{"formula": "Sr7Sn10As12", "sg": "P-1, triclinic", "xc": "r2SCAN+rVV10", "volume [A^3/atom]": 28.0}
{"formula": "La2Co2Si2I", "sg": "P-4m2, tetragonal", "xc": "r²SCAN", "volume [A^3/atom]": 23.8}
{"formula": "CaB3N", "sg": "P4/mbm, tetragonal", "xc": "r²SCAN", "volume [A^3/atom]": 10.3}
{"formula": "Sc5Pd4Pt5ZnSn4", "sg": "Imm2, orthorhombic", "xc": "r²SCAN", "volume [A^3/atom]": 17.9}